Ta5Mo (space group C2/m), (100) surface, 14.7 Å film by HSE12 → density of states within about 0.2 eV of the Fermi level 0.580 states/eV per atom
MnTaTi2 (space group P4/mmm), (110) face, 16.8 Å film by optB88-vdW → density of states within about 0.2 eV of the Fermi level 0.967 states/eV per atom
PdAl (space group P213), (110) surface, 13.7 Å film by v2-sregTM → density of states within about 0.2 eV of the Fermi level 0.363 states/eV per atom
AuPdSrSi2 (space group I-4m2) by PBEsol → density of states within about 0.2 eV of the Fermi level 0.448 states/eV per atom, shear modulus (Hill average) 47.19 GPa, Young's modulus (Hill average) 123.0 GPa, elastic constant C11 170.1 GPa, elastic constant C12 52.07 GPa, elastic constant C13 80.91 GPa
In5PAs4 (space group I4/mmm), (100) face, 4.0 Å film by WC → density of states within about 0.2 eV of the Fermi level 0.314 states/eV per atom
Ta4Mo (space group R-3m), (0001) surface, 9.4 Å film by r2SCAN → density of states within about 0.2 eV of the Fermi level 1.207 states/eV per atom
InAuCa (space group Pnma), (100) face, 14.6 Å film by LDA → density of states within about 0.2 eV of the Fermi level 0.512 states/eV per atom
SrScAs (space group P4/nmm) by LDA → density of states within about 0.2 eV of the Fermi level 0.984 states/eV per atom
Zn3AuCa (space group Cmcm), (110) face, 10.2 Å film by HSE06 → density of states within about 0.2 eV of the Fermi level 0.363 states/eV per atom
ZnMgSr2 (space group P4/mmm), (110) face, 13.7 Å film by r2SCAN → density of states within about 0.2 eV of the Fermi level 0.827 states/eV per atom
Ni2RhIr (space group I-4m2), (100) face, 5.4 Å film by r2SCAN → density of states within about 0.2 eV of the Fermi level 1.710 states/eV per atom
ZnAuSrSi2 (space group I-4m2), (100) face, 6.4 Å film by rev-vdW-DF2 → density of states within about 0.2 eV of the Fermi level 0.408 states/eV per atom
dichromium boride, thin (010)-oriented layer, about 7 Å thick by PBEsol → density of states within about 0.2 eV of the Fermi level 1.136 states/eV per atom
RhRuCaC2 (space group I-4m2), (100) face, 14.8 Å film by SOGGA → density of states within about 0.2 eV of the Fermi level 0.381 states/eV per atom
Heusler SnPd2Ti, (110) face, 6.8 Å film by PBEsol → density of states within about 0.2 eV of the Fermi level 0.981 states/eV per atom
SnAlS2 (space group I4/mcm), (100) face, 7.8 Å film by HSE06 → density of states within about 0.2 eV of the Fermi level 0.288 states/eV per atom
Au2Ag3 (space group Fdd2), (010) surface, 10.5 Å film by MS-PBEl (remark: doubtful: a label or description may not fit the structure that was computed) → density of states within about 0.2 eV of the Fermi level 0.298 states/eV per atom
Ni3InAl2 (space group P4/mmm), (110) surface, 4.1 Å film by GAM → density of states within about 0.2 eV of the Fermi level 0.775 states/eV per atom
TiHfN2 (space group R-3m), (11-20) face, 9.3 Å film by r²SCAN+SOC → density of states within about 0.2 eV of the Fermi level 0.422 states/eV per atom
Cu3AgRu2 (space group Amm2), (110) face, 4.4 Å film by PBEsol → density of states within about 0.2 eV of the Fermi level 0.780 states/eV per atom
RhTi2 (space group Cmcm), (001) face, 6.5 Å film by PBEsol → density of states within about 0.2 eV of the Fermi level 1.319 states/eV per atom
IrZr2P (space group P2_1/m), (010) face, 7.6 Å film by LDA → density of states within about 0.2 eV of the Fermi level 0.726 states/eV per atom
HfPdAgIn (space group F-43m), (110) surface, 11.6 Å film by HSE06 → density of states within about 0.2 eV of the Fermi level 0.415 states/eV per atom
Co2Rh (space group P4/nmm) by AM05 → density of states within about 0.2 eV of the Fermi level 1.342 states/eV per atom, spin polarisation near the Fermi level -25.12 %, largest spin moment on one atom 1.627 μB